Computed values

At the r2SCAN level, an added Be atom in HfN in Fm-3m (having taken the site of one N, which it pushed off) shows a Bader charge on Be of -0.40 e, a local magnetic moment on Be of 0 Bohr magnetons, a defect relaxation volume of 16.1 Å³ and a shortest Be-N interatomic distance of 1.55 Å. According to r2SCAN, a Be atom occupying an Al lattice site neighboring a B atom occupying an Al lattice site (BeAl–BAl) in wurtzite AlN (charge -1, atom: Be with 4 N at 1.79 to 1.98 Å, part of the defect) has a Be Bader charge q (ground state) of 1.70 e. At the r2SCAN level, an O atom occupying a P lattice site neighboring a Be atom occupying an In lattice site (OP–BeIn) in cubic InP in F-43m, No. 216 (charge 0, atom: Be with 3 P at 2.14 Å, part of the defect) shows a Be Bader charge q (ground state) of 1.57 e. At the r2SCAN level, Be diffusion via vacancies in NNb in P-6m2, No. 187 (on the Nb sublattice, in a pair with one Nb vacancy) shows a net atomic charge of Be from Bader analysis, lowest-energy state of 1.72 e, a magnetic moment of the beryllium atom in the minimum-energy configuration of 0.05 Bohr magnetons, a relaxation volume in the lowest-energy state of -7.4 Å³ and a closest Be-N contact in the lowest-energy structure of 1.71 Å. At the r2SCAN level, Be migration by the vacancy mechanism in NiAl in Pm-3m (on Al's site, paired with a vacancy of Al) (remark: in the lowest pair an atom of Ni has filled the Al vacancy and left its own site empty) shows a net atomic charge of Be from Bader analysis, lowest-energy state of 1.44 e, a magnetic moment of the beryllium atom in the minimum-energy configuration of 0 Bohr magnetons, a relaxation volume in the lowest-energy state of -11.7 Å³, a closest Be-Ni contact in the lowest-energy structure of 2.33 Å and a closest Be-Al contact in the lowest-energy structure of 2.84 Å. According to r2SCAN, an interstitial Be atom (Be_i) in MoN in Pnma, No. 62 has a Bader charge on Be of 1.61 e, a local magnetic moment on Be of 0 Bohr magnetons, a defect relaxation volume of 6.6 Å³ and a shortest Be-N interatomic distance of 1.65 Å. At the r2SCAN level, a Be atom occupying a B lattice site (BeB) in B2Hf in P6/mmm, No. 191 shows a Bader charge on Be of 1.28 e, a local magnetic moment on Be of 0 Bohr magnetons, a defect relaxation volume of 3.4 Å³ and a shortest Be-B interatomic distance of 1.87 Å. According to r2SCAN, Be on Si's site in Pd2Si in P-62m (the lowest of the inequivalent sites) has a Bader charge on Be of 1.44 e, a local magnetic moment on Be of 0 Bohr magnetons, a defect relaxation volume of -3.5 Å³ and a shortest Be-Pd interatomic distance of 2.38 Å. At the r2SCAN level, a F atom occupying a N lattice site neighboring a Be atom occupying a Ga lattice site (FN–BeGa) in α-GaN (charge +1, atom: Be with 3 N at 1.70 to 1.71 Å, part of the defect) shows a Be Bader charge q (ground state) of 1.70 e. At the r2SCAN level, F on O's site next to a vacancy of O in wurtzite BeO in P63mc (charge -1) (remark: leaves out electrons in basins with no nucleus) shows a Bader partial charge q on one beryllium atom lying 3.1 Å from the defect center of 1.22 e, a Bader partial charge q on one oxygen atom lying 3.3 Å from the defect center of -1.69 e, a q_Bader(O) averaged over 2 atoms 3.4 Å from the defect center of -1.72 e, a Bader partial charge q on one oxygen atom lying 3.7 Å from the defect center of -1.75 e, a Bader partial charge q on one beryllium atom lying 3.7 Å from the defect center of 1.72 e and a q_Bader(O) averaged over 2 atoms 3.8 Å from the defect center of -1.72 e. At the r2SCAN level, Be diffusion via vacancies in NZr in Fm-3m, No. 225 (on the N sublattice, in a pair with one N vacancy) shows a net atomic charge of Be from Bader analysis, lowest-energy state of -1.13 e, a magnetic moment of the beryllium atom in the minimum-energy configuration of 0 Bohr magnetons, a relaxation volume in the lowest-energy state of 7.2 Å³ and a closest Be-Zr contact in the lowest-energy structure of 2.31 Å.